Relaxed structures from a DFT study of atomic I adsorbed on Ir(111) precovered with 4.8 I per nm²

They can include metastable forms and reference structures, such as a clean host or a free molecule. Learned potentials proposed many of the starting structures, and made any amorphous part.

A slab (I6Ir96), relaxed in rev-vdW-DF2 with the first 64 atoms held:
102
Lattice="10.9144 0 0 -5.4572 9.4522 0 0 0 27.5" pbc="T T F"
Ir 1.364 0.788 6
Ir 4.093 0.788 6
Ir 6.822 0.788 6
Ir 9.55 0.788 6
Ir 0 3.151 6
Ir 2.729 3.151 6
Ir 5.457 3.151 6
Ir 8.186 3.151 6
Ir -1.364 5.514 6
Ir 1.364 5.514 6
Ir 4.093 5.514 6
Ir 6.822 5.514 6
Ir -2.729 7.877 6
Ir 0 7.877 6
Ir 2.729 7.877 6
Ir 5.457 7.877 6
Ir 0 0 8.228
Ir 2.729 0 8.228
Ir 5.457 0 8.228
Ir 8.186 0 8.228
Ir -1.364 2.363 8.228
Ir 1.364 2.363 8.228
Ir 4.093 2.363 8.228
Ir 6.822 2.363 8.228
Ir -2.729 4.726 8.228
Ir 0 4.726 8.228
Ir 2.729 4.726 8.228
Ir 5.457 4.726 8.228
Ir -4.093 7.089 8.228
Ir -1.364 7.089 8.228
Ir 1.364 7.089 8.228
Ir 4.093 7.089 8.228
Ir 0 1.575 10.456
Ir 2.729 1.575 10.456
Ir 5.457 1.575 10.456
Ir 8.186 1.575 10.456
Ir -1.364 3.938 10.456
Ir 1.364 3.938 10.456
Ir 4.093 3.938 10.456
Ir 6.822 3.938 10.456
Ir -2.729 6.301 10.456
Ir 0 6.301 10.456
Ir 2.729 6.301 10.456
Ir 5.457 6.301 10.456
Ir -4.093 8.665 10.456
Ir -1.364 8.665 10.456
Ir 1.364 8.665 10.456
Ir 4.093 8.665 10.456
Ir 1.364 0.788 12.684
Ir 4.093 0.788 12.684
Ir 6.822 0.788 12.684
Ir 9.55 0.788 12.684
Ir 0 3.151 12.684
Ir 2.729 3.151 12.684
Ir 5.457 3.151 12.684
Ir 8.186 3.151 12.684
Ir -1.364 5.514 12.684
Ir 1.364 5.514 12.684
Ir 4.093 5.514 12.684
Ir 6.822 5.514 12.684
Ir -2.729 7.877 12.684
Ir 0 7.877 12.684
Ir 2.729 7.877 12.684
Ir 5.457 7.877 12.684
Ir 2.728 0.006 14.898
Ir 8.192 0.006 14.884
Ir -1.354 2.35 14.931
Ir 1.367 2.364 14.932
Ir 4.099 2.359 14.883
Ir 6.835 2.356 14.912
Ir -2.726 4.731 14.908
Ir -0.009 4.707 14.911
Ir 2.741 4.718 14.902
Ir 5.468 4.714 14.92
Ir -4.089 7.093 14.883
Ir -1.346 7.081 14.906
Ir 1.371 7.09 14.897
Ir 4.085 7.087 14.915
Ir -5.447 9.449 14.941
Ir -0.004 9.447 14.927
Ir 8.2 1.544 17.079
Ir 2.742 1.578 17.083
Ir 5.475 1.561 17.088
Ir -1.364 3.939 17.108
Ir 1.362 3.909 17.078
Ir 4.129 3.944 17.099
Ir 6.828 3.967 17.11
Ir -2.727 6.292 17.067
Ir -0.003 6.305 17.075
Ir 2.78 6.294 17.089
Ir 5.458 6.299 17.063
Ir 4.116 8.633 17.104
Ir -4.111 8.663 17.089
Ir -1.328 8.666 17.085
Ir 1.359 8.651 17.091
Ir 0.028 1.567 17.201
I 1.36 5.508 19.32
I -2.713 7.909 19.324
I 2.653 9.305 19.348
I 4.21 2.388 19.362
I 8.15 3.887 19.478
I 0.311 1.594 19.873

A slab (I6Ir96), relaxed in rev-vdW-DF2 with the first 64 atoms held:
102
Lattice="10.9144 0 0 -5.4572 9.4522 0 0 0 27.5" pbc="T T F"
Ir 1.364 0.788 6
Ir 4.093 0.788 6
Ir 6.822 0.788 6
Ir 9.55 0.788 6
Ir 0 3.151 6
Ir 2.729 3.151 6
Ir 5.457 3.151 6
Ir 8.186 3.151 6
Ir -1.364 5.514 6
Ir 1.364 5.514 6
Ir 4.093 5.514 6
Ir 6.822 5.514 6
Ir -2.729 7.877 6
Ir 0 7.877 6
Ir 2.729 7.877 6
Ir 5.457 7.877 6
Ir 0 0 8.228
Ir 2.729 0 8.228
Ir 5.457 0 8.228
Ir 8.186 0 8.228
Ir -1.364 2.363 8.228
Ir 1.364 2.363 8.228
Ir 4.093 2.363 8.228
Ir 6.822 2.363 8.228
Ir -2.729 4.726 8.228
Ir 0 4.726 8.228
Ir 2.729 4.726 8.228
Ir 5.457 4.726 8.228
Ir -4.093 7.089 8.228
Ir -1.364 7.089 8.228
Ir 1.364 7.089 8.228
Ir 4.093 7.089 8.228
Ir 0 1.575 10.456
Ir 2.729 1.575 10.456
Ir 5.457 1.575 10.456
Ir 8.186 1.575 10.456
Ir -1.364 3.938 10.456
Ir 1.364 3.938 10.456
Ir 4.093 3.938 10.456
Ir 6.822 3.938 10.456
Ir -2.729 6.301 10.456
Ir 0 6.301 10.456
Ir 2.729 6.301 10.456
Ir 5.457 6.301 10.456
Ir -4.093 8.665 10.456
Ir -1.364 8.665 10.456
Ir 1.364 8.665 10.456
Ir 4.093 8.665 10.456
Ir 1.364 0.788 12.684
Ir 4.093 0.788 12.684
Ir 6.822 0.788 12.684
Ir 9.55 0.788 12.684
Ir 0 3.151 12.684
Ir 2.729 3.151 12.684
Ir 5.457 3.151 12.684
Ir 8.186 3.151 12.684
Ir -1.364 5.514 12.684
Ir 1.364 5.514 12.684
Ir 4.093 5.514 12.684
Ir 6.822 5.514 12.684
Ir -2.729 7.877 12.684
Ir 0 7.877 12.684
Ir 2.729 7.877 12.684
Ir 5.457 7.877 12.684
Ir 5.468 0.001 14.95
Ir 8.184 0.012 14.912
Ir -1.352 2.353 14.907
Ir 1.371 2.363 14.899
Ir 4.092 2.351 14.935
Ir 6.813 2.353 14.914
Ir -2.725 4.725 14.898
Ir 0 4.722 14.922
Ir 2.733 4.727 14.88
Ir 5.47 4.701 14.917
Ir -4.084 7.095 14.914
Ir -1.357 7.089 14.882
Ir 1.368 7.087 14.912
Ir 4.086 7.084 14.898
Ir -2.711 9.448 14.898
Ir 5.449 9.437 14.907
Ir -0.012 1.576 17.074
Ir 2.749 1.567 17.074
Ir 8.195 1.564 17.074
Ir -1.325 3.94 17.079
Ir 1.364 3.929 17.093
Ir 4.119 3.934 17.099
Ir 6.8 3.965 17.096
Ir -2.744 6.303 17.097
Ir 0.008 6.287 17.087
Ir 2.748 6.274 17.073
Ir 5.478 6.292 17.058
Ir -4.107 8.619 17.09
Ir 4.105 8.638 17.107
Ir -1.348 8.653 17.084
Ir 1.387 8.668 17.112
Ir 5.449 1.569 17.202
I 1.284 0.762 19.324
I 8.273 3.281 19.316
I 2.71 4.672 19.35
I -1.336 7.074 19.356
I 2.792 8.674 19.483
I 5.185 1.535 19.876

A slab (I6Ir96), relaxed in rev-vdW-DF2 with the first 64 atoms held:
102
Lattice="10.9144 0 0 -5.4572 9.4522 0 0 0 27.5" pbc="T T F"
Ir 1.364 0.788 6
Ir 4.093 0.788 6
Ir 6.822 0.788 6
Ir 9.55 0.788 6
Ir 0 3.151 6
Ir 2.729 3.151 6
Ir 5.457 3.151 6
Ir 8.186 3.151 6
Ir -1.364 5.514 6
Ir 1.364 5.514 6
Ir 4.093 5.514 6
Ir 6.822 5.514 6
Ir -2.729 7.877 6
Ir 0 7.877 6
Ir 2.729 7.877 6
Ir 5.457 7.877 6
Ir 0 0 8.228
Ir 2.729 0 8.228
Ir 5.457 0 8.228
Ir 8.186 0 8.228
Ir -1.364 2.363 8.228
Ir 1.364 2.363 8.228
Ir 4.093 2.363 8.228
Ir 6.822 2.363 8.228
Ir -2.729 4.726 8.228
Ir 0 4.726 8.228
Ir 2.729 4.726 8.228
Ir 5.457 4.726 8.228
Ir -4.093 7.089 8.228
Ir -1.364 7.089 8.228
Ir 1.364 7.089 8.228
Ir 4.093 7.089 8.228
Ir 0 1.575 10.456
Ir 2.729 1.575 10.456
Ir 5.457 1.575 10.456
Ir 8.186 1.575 10.456
Ir -1.364 3.938 10.456
Ir 1.364 3.938 10.456
Ir 4.093 3.938 10.456
Ir 6.822 3.938 10.456
Ir -2.729 6.301 10.456
Ir 0 6.301 10.456
Ir 2.729 6.301 10.456
Ir 5.457 6.301 10.456
Ir -4.093 8.665 10.456
Ir -1.364 8.665 10.456
Ir 1.364 8.665 10.456
Ir 4.093 8.665 10.456
Ir 1.364 0.788 12.684
Ir 4.093 0.788 12.684
Ir 6.822 0.788 12.684
Ir 9.55 0.788 12.684
Ir 0 3.151 12.684
Ir 2.729 3.151 12.684
Ir 5.457 3.151 12.684
Ir 8.186 3.151 12.684
Ir -1.364 5.514 12.684
Ir 1.364 5.514 12.684
Ir 4.093 5.514 12.684
Ir 6.822 5.514 12.684
Ir -2.729 7.877 12.684
Ir 0 7.877 12.684
Ir 2.729 7.877 12.684
Ir 5.457 7.877 12.684
Ir 5.464 0 14.899
Ir 9.563 2.338 14.917
Ir 1.368 2.362 14.898
Ir 4.093 2.359 14.923
Ir 6.826 2.364 14.88
Ir 0.009 4.732 14.914
Ir 2.736 4.726 14.882
Ir 5.462 4.724 14.912
Ir 8.179 4.721 14.898
Ir -4.095 7.101 14.913
Ir -1.373 7.074 14.907
Ir 1.382 7.085 14.898
Ir -2.716 9.443 14.907
Ir 2.727 9.44 14.936
Ir 5.449 9.442 14.914
Ir 4.104 7.09 14.95
Ir -0.021 1.602 17.096
Ir 2.768 1.577 17.08
Ir 5.457 1.566 17.093
Ir 8.212 1.571 17.099
Ir -1.344 3.93 17.059
Ir 1.349 3.94 17.097
Ir 4.101 3.924 17.088
Ir 6.841 3.911 17.073
Ir -2.716 6.275 17.107
Ir -0.013 6.256 17.091
Ir 2.745 6.29 17.085
Ir 5.48 6.305 17.113
Ir -4.084 8.654 17.075
Ir -1.376 8.666 17.074
Ir 1.385 8.657 17.075
Ir 4.085 8.659 17.203
I 1.449 0.915 19.316
I 6.802 2.309 19.35
I -0.082 7.851 19.324
I 2.757 4.709 19.356
I 6.885 6.314 19.484
I 3.815 8.621 19.877

A slab (I6Ir96), relaxed in rev-vdW-DF2 with the first 64 atoms held:
102
Lattice="10.9144 0 0 -5.4572 9.4522 0 0 0 27.5" pbc="T T F"
Ir 1.364 0.788 6
Ir 4.093 0.788 6
Ir 6.822 0.788 6
Ir 9.55 0.788 6
Ir 0 3.151 6
Ir 2.729 3.151 6
Ir 5.457 3.151 6
Ir 8.186 3.151 6
Ir -1.364 5.514 6
Ir 1.364 5.514 6
Ir 4.093 5.514 6
Ir 6.822 5.514 6
Ir -2.729 7.877 6
Ir 0 7.877 6
Ir 2.729 7.877 6
Ir 5.457 7.877 6
Ir 0 0 8.228
Ir 2.729 0 8.228
Ir 5.457 0 8.228
Ir 8.186 0 8.228
Ir -1.364 2.363 8.228
Ir 1.364 2.363 8.228
Ir 4.093 2.363 8.228
Ir 6.822 2.363 8.228
Ir -2.729 4.726 8.228
Ir 0 4.726 8.228
Ir 2.729 4.726 8.228
Ir 5.457 4.726 8.228
Ir -4.093 7.089 8.228
Ir -1.364 7.089 8.228
Ir 1.364 7.089 8.228
Ir 4.093 7.089 8.228
Ir 0 1.575 10.456
Ir 2.729 1.575 10.456
Ir 5.457 1.575 10.456
Ir 8.186 1.575 10.456
Ir -1.364 3.938 10.456
Ir 1.364 3.938 10.456
Ir 4.093 3.938 10.456
Ir 6.822 3.938 10.456
Ir -2.729 6.301 10.456
Ir 0 6.301 10.456
Ir 2.729 6.301 10.456
Ir 5.457 6.301 10.456
Ir -4.093 8.665 10.456
Ir -1.364 8.665 10.456
Ir 1.364 8.665 10.456
Ir 4.093 8.665 10.456
Ir 1.364 0.788 12.684
Ir 4.093 0.788 12.684
Ir 6.822 0.788 12.684
Ir 9.55 0.788 12.684
Ir 0 3.151 12.684
Ir 2.729 3.151 12.684
Ir 5.457 3.151 12.684
Ir 8.186 3.151 12.684
Ir -1.364 5.514 12.684
Ir 1.364 5.514 12.684
Ir 4.093 5.514 12.684
Ir 6.822 5.514 12.684
Ir -2.729 7.877 12.684
Ir 0 7.877 12.684
Ir 2.729 7.877 12.684
Ir 5.457 7.877 12.684
Ir -0.004 0.013 14.905
Ir 1.375 2.356 14.908
Ir 4.099 2.357 14.884
Ir 6.819 2.352 14.939
Ir 9.542 2.354 14.914
Ir -2.708 4.71 14.911
Ir 0.004 4.729 14.9
Ir 2.718 4.73 14.91
Ir 5.466 4.723 14.886
Ir -4.09 7.087 14.896
Ir -1.369 7.087 14.946
Ir 1.369 7.092 14.882
Ir 4.106 7.078 14.927
Ir -2.735 9.439 14.91
Ir 0.015 9.444 14.9
Ir 2.736 9.449 14.945
Ir 0.006 1.563 17.073
Ir 2.718 1.586 17.073
Ir 5.472 1.591 17.085
Ir -1.362 3.949 17.082
Ir 1.415 3.944 17.087
Ir 4.094 3.934 17.057
Ir 6.824 3.898 17.077
Ir -2.695 6.302 17.103
Ir 0.002 6.308 17.1
Ir 2.755 6.273 17.104
Ir 5.44 6.273 17.075
Ir -1.373 8.632 17.095
Ir -4.086 8.656 17.103
Ir 1.379 8.657 17.085
Ir 4.113 8.664 17.11
Ir 8.175 1.569 17.201
I 4.009 0.82 19.33
I 0.072 3.391 19.346
I 6.83 5.394 19.316
I 1.402 7.105 19.353
I 5.486 8.858 19.471
I 7.884 1.561 19.877

A slab (I6Ir96), relaxed in rev-vdW-DF2 with the first 64 atoms held:
102
Lattice="10.9144 0 0 -5.4572 9.4522 0 0 0 27.5" pbc="T T F"
Ir 1.364 0.788 6
Ir 4.093 0.788 6
Ir 6.822 0.788 6
Ir 9.55 0.788 6
Ir 0 3.151 6
Ir 2.729 3.151 6
Ir 5.457 3.151 6
Ir 8.186 3.151 6
Ir -1.364 5.514 6
Ir 1.364 5.514 6
Ir 4.093 5.514 6
Ir 6.822 5.514 6
Ir -2.729 7.877 6
Ir 0 7.877 6
Ir 2.729 7.877 6
Ir 5.457 7.877 6
Ir 0 0 8.228
Ir 2.729 0 8.228
Ir 5.457 0 8.228
Ir 8.186 0 8.228
Ir -1.364 2.363 8.228
Ir 1.364 2.363 8.228
Ir 4.093 2.363 8.228
Ir 6.822 2.363 8.228
Ir -2.729 4.726 8.228
Ir 0 4.726 8.228
Ir 2.729 4.726 8.228
Ir 5.457 4.726 8.228
Ir -4.093 7.089 8.228
Ir -1.364 7.089 8.228
Ir 1.364 7.089 8.228
Ir 4.093 7.089 8.228
Ir 0 1.575 10.456
Ir 2.729 1.575 10.456
Ir 5.457 1.575 10.456
Ir 8.186 1.575 10.456
Ir -1.364 3.938 10.456
Ir 1.364 3.938 10.456
Ir 4.093 3.938 10.456
Ir 6.822 3.938 10.456
Ir -2.729 6.301 10.456
Ir 0 6.301 10.456
Ir 2.729 6.301 10.456
Ir 5.457 6.301 10.456
Ir -4.093 8.665 10.456
Ir -1.364 8.665 10.456
Ir 1.364 8.665 10.456
Ir 4.093 8.665 10.456
Ir 1.364 0.788 12.684
Ir 4.093 0.788 12.684
Ir 6.822 0.788 12.684
Ir 9.55 0.788 12.684
Ir 0 3.151 12.684
Ir 2.729 3.151 12.684
Ir 5.457 3.151 12.684
Ir 8.186 3.151 12.684
Ir -1.364 5.514 12.684
Ir 1.364 5.514 12.684
Ir 4.093 5.514 12.684
Ir 6.822 5.514 12.684
Ir -2.729 7.877 12.684
Ir 0 7.877 12.684
Ir 2.729 7.877 12.684
Ir 5.457 7.877 12.684
Ir 2.728 0.006 14.898
Ir 8.191 0.007 14.884
Ir -1.354 2.35 14.931
Ir 1.366 2.364 14.932
Ir 4.099 2.359 14.883
Ir 6.835 2.356 14.912
Ir -2.726 4.731 14.909
Ir -0.009 4.706 14.911
Ir 2.741 4.718 14.901
Ir 5.468 4.714 14.919
Ir -4.089 7.092 14.883
Ir -1.346 7.08 14.906
Ir 1.371 7.09 14.897
Ir 4.085 7.087 14.915
Ir -5.447 9.449 14.941
Ir -0.004 9.447 14.927
Ir 8.2 1.543 17.079
Ir 2.742 1.577 17.083
Ir 5.475 1.561 17.089
Ir -1.364 3.939 17.108
Ir 1.362 3.909 17.077
Ir 4.128 3.944 17.099
Ir 6.828 3.967 17.11
Ir -2.727 6.291 17.067
Ir -0.003 6.305 17.075
Ir 2.78 6.294 17.088
Ir 5.457 6.299 17.063
Ir 4.116 8.633 17.104
Ir -4.111 8.663 17.089
Ir -1.329 8.666 17.085
Ir 1.359 8.652 17.091
Ir 0.028 1.566 17.2
I 1.357 5.507 19.32
I -2.714 7.909 19.324
I 2.654 9.299 19.348
I 4.209 2.389 19.362
I 8.146 3.884 19.478
I 0.308 1.599 19.873
